Computed values

| Crystal | Symmetry | System | Method | Remark | Result |
|---|---|---|---|---|---|
| bare Mo(110) | - | MoO2Cl2 adsorbed on a full inhibitor layer of diethyl sulfide (bound by Et2S → C2H5S* + C2H5*; 2.6 per nm²), 1.54 nm² cell | r2SCAN+rVV10 | the inhibitors move aside, over an unknown barrier | d(O_ads–Mo_surf), shortest 2.02 Å; shortest Mo–Mo distance between the molecule and the surface 2.54 Å; height of the precursor Mo atom above the topmost heavy atom of the undisturbed layer -2.3 Å; net QTAIM (Bader) charge of the adsorbed species -2.05 e |
| Si(100) (2×1) reconstructed surface with every dimer atom capped by one Cl | - | reaction SiCl4 → SiCl3* + Cl* (opening one of the surface's Si-Si bonds), cell footprint 1.18 nm² | r2SCAN+rVV10 | not checked against measurements | ΔE_rxn (separated reactants → adsorbed products, surface annealed) 1.89 eV |
| bare RuAl (110) substrate | - | surface Ru atom (bonded to 6 Al and 4 Ru, and to C of the adsorbate; 0.1 Å above the adsorbate-free surface's top heavy atom; one of 2 alike) beside intact adsorbed RuCp2, surface concentration Γ = 1.00 nm⁻² | r2SCAN ΔSCF on r2SCAN+rVV10 geometries | its lab check passed, but had no case like this; at best metastable, as a reacted form is lower | EB(Ru 3d5/2) − EB(substrate Ru 3d5/2) -0.02 eV; initial-state part of BE(Ru 3d5/2) − BE(substrate Ru 3d5/2) 0.08 eV; core-hole screening contribution to the Ru 3d5/2 BE shift relative to the substrate signal -0.10 eV |
| loss of one H atom from adsorbed Ir(CH₂CHCH₂)₂ to the Ir(211) surface, leaving Ir(CH₂CHCH₂)(CH₂CHCH)* and H* | - | - | RPBE//rev-vdW-DF2 | this method puts whole depositions too far uphill | reaction energy with each species adsorbed separately -0.31 eV |
| 4H-SiC | - | gold-for-carbon substitution, 4H phase, 1×10²⁰ cm⁻³ defects on C h sites, charge state +1, without free-carrier scattering | r2SCAN + T-matrix and Boltzmann transport | this method missed its lab check on dopants that give free carriers; the defect's scattering is probably a little low | average defect scattering rate of 2 THz phonons from the force-constant difference alone 56 ns⁻¹; average defect scattering rate of 3 THz phonons from the force-constant difference alone 710 ns⁻¹; average defect scattering rate of 4 THz phonons from the force-constant difference alone 110 ns⁻¹; average defect scattering rate of 6 THz phonons from the force-constant difference alone 96 ns⁻¹; average defect scattering rate of 8 THz phonons from the force-constant difference alone 190 ns⁻¹; average defect scattering rate of 12 THz phonons from the force-constant difference alone 140 ns⁻¹ |
| amorphous Si₂N₂O (1.7 NH₂/nm², 3.4 OH/nm², 3.4 NH/nm²) | - | reaction O-[C3H9Si]* + MoCl5 → O-MoCl4* + [C3H9Si]Cl at a full inhibitor layer of (dimethylamino)trimethylsilane (bound by SiMe3(NMe2) + H* → SiC3H9* + C2H7N; 2.5 per nm²), 1.18 nm² surface unit cell, gas-phase pressure of 10 Pa | transition-state theory on optB88-vdW//r2SCAN+rVV10 | not checked against measurements; from a constrained structure, not a true saddle; its edge-sharing tetrahedra may be unusually reactive; one patch of a glass that a learned potential made; the slab has a lower form; with estimated vibrations | log10 of the site-normalized net reaction rate in s⁻¹ at 250 °C, with competing channels neglected -15.9; log10 of the site-normalized net reaction rate in s⁻¹ at 400 °C, with competing channels neglected -13.1; log10 of the site-normalized net reaction rate in s⁻¹ at 550 °C, with competing channels neglected -11.2 |
| Y-substituted wurtzite Al₀.₇₅Sc₀.₂₅N (8.33% cation-site substitution) | - | (0001) film, -1% biaxial strain, one Al₃₂Sc₁₂Y₄N₄₈ SQS, single-domain | DFT (r2SCAN) | not checked against measurements | C11 300 GPa; C12 154 GPa; C13 127 GPa; C33 244 GPa; C44 89 GPa |
| the gas-phase dissociative ionization e⁻ + BCl2(OH) → BCl(OH)⁺ + Cl + 2 e⁻ | - | - | CCSD(T)//ωB97X-D3(BJ) | not checked against measurements | 0 K thermochemical threshold energy 12.19 eV |
| H2O adsorbed on Sc/Si-terminated ScSi(010) (axes c < a < b) | - | - | rev-vdW-DF2 | - | smallest bond length between O of the adsorbate and Sc of the surface 2.28 Å; O–H bond distance in the adsorbate 0.98 Å |
| Ge(110) with a single hydrogen atom chemisorbed on each first-layer germanium atom | - | etch step (*Ge)(*GeH)2GeF + HCl(g) → (*Ge)(*GeH)GeClF + *GeH2 (HCl breaking the Ge-Ge chain bond), computational cell spanning 1.36 nm² in the surface plane | HSE06-D3(BJ)//r2SCAN+rVV10 with a ωB97M-V cluster correction | not checked against measurements | pre-reaction adsorption energy (negative = favorable) -0.31 eV; product energy relative to the separated reactants 0.33 eV |
| a-InGaZnO (In:Ga:Zn = 5:1:3) | - | O atom (bonded to 2 In, 1 Ga and 1 Zn; 3.43 Å from the defect) at interstitial H (charge +1; as a hydroxyl; nearest metals Zn at 2.3 Å, In at 2.6 Å, In at 2.7 Å, In at 2.7 Å and Zn at 3.0 Å) | HSE06 on r2SCAN geometries | such values missed their lab check; a learned potential made the glass | electric quadrupole coupling constant C_Q of the O-17 nucleus -1.88 MHz |
| the gas-phase dissociation InF3(C2H4)⁻ → InF2(C2H4)⁻ (as loosely held pieces) + F | - | - | ωB97M-V//ωB97X-D3(BJ) | not checked against measurements | energy change on dissociation at 0 K 3.55 eV |
| amorphous InGaZnO4 of low density (5.24 g/cm³) | - | O atom (bonded to 1 In, 1 Ga and 1 Zn; 2.80 Å from the defect) at an O vacancy holding one H (charge -1; as H on metal; the missing O was bonded to 2 Ga and 2 Zn; nearest metals Ga at 1.8 Å, Zn at 2.5 Å, Ga at 2.9 Å, In at 3.3 Å and Zn at 3.5 Å) | LAK on r2SCAN geometries | such values missed their lab check; a learned potential made the glass; it may ionize in a larger cell; metals trap two of the electrons, and in HSE06 such forms are almost never as stable as charge +1; includes a lasting rearrangement of the glass | electric quadrupole coupling constant C_Q of the O-17 nucleus -4.88 MHz |
| β-Si₃N₄(0001) (6.0 NH₂/nm², 6.0 NH/nm²) | - | N atom (in C2H11AlHfN3; bonded to H, Al and Hf; donating an H bond to N) of the adsorbed product of the step Hf-N-H* + AlMe3 → Hf-N-AlMe2* + CH4 (earlier: HfCl4 binds at N-H and loses Cl as HCl, then NH3 replaces the grafted group's Cl with NH2, releasing HCl (three times)), surface concentration Γ = 0.67 nm⁻² | r2SCAN ΔSCF on r2SCAN+rVV10 geometries | its lab check passed, but had no case like this; the product may have lower forms | N 1s XPS binding energy referred to the vacuum level of the surface before adsorption and calibrated to a single measured peak 399.36 eV; EB(N 1s) − EB(substrate N 1s) -1.06 eV; initial-state part of BE(N 1s) − BE(substrate N 1s) -1.04 eV; core-hole screening contribution to the N 1s BE shift relative to the substrate signal -0.02 eV |
| NiPdSi | P-62m | r2SCAN structure | HSE06 + Boltzmann transport with a constant mean free path | not checked against measurements | three-axis average of the transverse orbital MR at a field-mean free path product of 100 T nm 1.3 %; three-axis average of the transverse orbital MR at a field-mean free path product of 1000 T nm 49 %; orbital LMR at B × MFP = 100 T nm (mean of three axes) 0.40 %; orbital LMR at B × MFP = 1000 T nm (mean of three axes) 11 % |
| YRe4Si2 | P42/mnm | r2SCAN structure | LAK + Boltzmann transport with a constant mean free path | not checked against measurements | three-axis average of the transverse orbital MR at a field-mean free path product of 100 T nm 1.4 %; three-axis average of the transverse orbital MR at a field-mean free path product of 1000 T nm 48 %; orbital LMR at B × MFP = 100 T nm (mean of three axes) 0.68 %; orbital LMR at B × MFP = 1000 T nm (mean of three axes) 18 % |
| pristine NiSi(010) in the Pnma setting, where b is the smallest lattice parameter | - | reaction [C6H5N]H* + HfCl4 → [C6H5N]HfCl3* + HCl at a full inhibitor layer of aniline (bound by aniline → C6H6N* + H*; 2.7 per nm²), cell footprint 1.13 nm² | optB88-vdW//r2SCAN+rVV10 | not checked against measurements; from a constrained structure, not a true saddle; the slab has a lower form | transition-state energy relative to the separated reactants 0.83 eV; activation barrier from the adsorbed state 2.02 eV |
| Ta(NH₃)F* → TaF* + NH₃* on the N-terminated ε-TaN(10-11) surface | - | - | optB88-vdW//rev-vdW-DF2 | this method puts whole depositions too far uphill | reaction energy with each species adsorbed separately -0.39 eV |
| gas-phase dissociation La(OMe)2⁻ → La(OMe) + OCH3⁻ | - | - | ωB97M-V//ωB97X-D3(BJ) | not checked against measurements | energy change on dissociation at 0 K 3.70 eV |
| aqueous cleavage of the In-O bond of In(OH)2(H2O)-OGa(OH)2(H2O) (a cluster model of an oxide of In, Ga, Zn or Sn, such as IGZO or ITO) by H3PO4 | - | 3 additional explicit water molecules, 1 M etchant, pathway in which the metal first binds the incoming group | ωB97M-V/C-PCM//B3LYP-D4 | this method missed its lab check; includes the metal's uptake of water; the metal may hold too few waters; forms with a further bridge, which can be much lower, were left out | relative free energy of the product complex (PC) at 25 °C, with the sum of the isolated reactants set to zero -60.1 kJ/mol |
| amorphous WO3 with 4.1 OH per nm² (a model of tungsten's native oxide) | - | reaction O-H* + MoO2Cl2 → O-MoO2Cl* + HCl at a full inhibitor layer of ethanol (bound by EtOH + OH* → C2H5O* + H2O; 3.4 per nm²), 1.46 nm² cell, gas at 10 Pa | transition-state theory on r2SCAN+rVV10 | not checked against measurements; one patch of a glass that a learned potential made; with estimated vibrations | log10 of the site-normalized net reaction rate in s⁻¹ at 250 °C, with competing channels neglected -3.2; log10 of the site-normalized net reaction rate in s⁻¹ at 400 °C, with competing channels neglected -2.5; log10 of the site-normalized net reaction rate in s⁻¹ at 550 °C, with competing channels neglected -2.0 |
| La1 Ni1 | Cmcm, No. 63 | crystal structure from r2SCAN, cell edges a, c, b in order of increasing length | LAK + Boltzmann transport with a constant mean free path | not checked against measurements | three-axis average of the transverse orbital MR at a field-mean free path product of 100 T nm 1.5 %; three-axis average of the transverse orbital MR at a field-mean free path product of 1000 T nm 30 %; orbital LMR at B × MFP = 100 T nm (mean of three axes) 0.98 %; orbital LMR at B × MFP = 1000 T nm (mean of three axes) 19 % |
| a-SiO₂ (4.1 OH/nm²) | - | full inhibitor layer of trimethoxy(phenyl)silane (bound by SiPh(OMe)3 + H* → SiC8H11O2* + CH4O), 2.1 molecules per nm² in a 1.45 nm² surface cell | HSE06-D3(BJ)//r2SCAN+rVV10 | r2SCAN+rVV10 missed its lab check on layers' densities and losses; one patch of a glass that a learned potential made; the slab has a lower form; this layer may not form | mean per-molecule reaction energy (ΔE) -0.91 eV; reaction energy for refilling the vacancy left by the most weakly bound molecule -1.11 eV |
| a-Ta₂O₅ (4.7 OH/nm²) bearing O-MoF₅* from O-H* + MoF₆ → O-MoF₅* + HF | - | H2 adsorbed, cell footprint 1.27 nm² | transition-state theory on HSE06-D3(BJ)//r2SCAN+rVV10 | not checked against measurements; one patch of a glass that a learned potential made; the precursor's own reaction is doubtful; the slab has a lower form | Arrhenius desorption activation energy of the intact molecule at 250 °C 0.01 eV; log10 of the molecular desorption rate constant in s⁻¹ at 150 °C 12.6; log10 of the molecular desorption rate constant in s⁻¹ at 250 °C 12.7; log10 of the molecular desorption rate constant in s⁻¹ at 350 °C 12.7; log10 of the molecular desorption rate constant in s⁻¹ at 450 °C 12.7 |